{"compound": "(100)-oriented Ni₂AuIn surface", "space_group": "No. 119", "system": "7.6 Å thick layer", "method": "DFT-LDA", "work function [eV]": 4.59}
{"compound": "ScZrZn₂", "space_group": "No. 123", "method": "HSE06 hybrid DFT", "density of states within about 0.2 eV of the Fermi level [states/eV per atom]": 0.560, "mean Fermi velocity [10⁵ m/s]": 3.617}
{"compound": "Hf₁₂Ir₃Pt", "space_group": "No. 202", "method": "DFT (PBEsol)", "formation energy [eV per atom]": -0.48}
{"compound": "Hf₂Ti₃Rh", "space_group": "No. 166", "system": "Hf(Rh)⁰ defect, 24-atom supercell", "method": "HSE06 hybrid DFT", "density of states within about 0.4 eV of the Fermi level [states/eV per atom]": 0.887}
{"compound": "SrY2Ag2Al7", "space_group": "C2/m", "system": "neutral Ag vacancy, 36-atom cell, from the pure elements", "method": "r2SCAN+SOC", "remark": "doubtful: it includes the strain energy of another functional's geometry", "formation energy [eV]": 0.99}
{"compound": "Na₂AgSbCl₆", "space_group": "No. 146", "system": "Mg(Ag) defect, 1/4 substitution", "method": "MACE-MPA-0 (machine-learned potential)", "substitution energy [eV]": -2.42}
{"compound": "hexagonal Sb₂Te", "system": "I(Te) defect (6-fold site), 1/12 substitution", "method": "OFR2", "remark": "doubtful: it includes the strain energy of another functional's geometry", "substitution energy [eV]": 0.21}
{"compound": "(11-20)-oriented NiAgCu₂Al₆ surface", "space_group": "No. 156", "system": "4.1 Å thick layer", "method": "DFT (PBEsol)", "work function [eV]": 4.55}
{"compound": "Ba₄SbBr₅", "space_group": "No. 12", "method": "HSE06 hybrid DFT", "calculated widest gap near the Fermi level [eV]": 2.338, "calculated gap between filled and empty levels [eV]": 2.338}
{"compound": "(010)-oriented K₂AgAuS₂ surface", "space_group": "No. 12", "system": "9.5 Å thick layer", "method": "HSE03", "calculated smallest direct gap [eV]": 2.759}
{"compound": "(010)-oriented MgZn₂Se₂Te surface", "space_group": "No. 8", "system": "4.2 Å thick layer", "method": "DFT-LDA", "electron affinity [eV]": 3.55}
{"compound": "MgSc4In3", "space_group": "Pmma", "method": "r2SCAN+SOC", "density of states within about 0.4 eV of the Fermi level [states/eV per atom]": 0.735}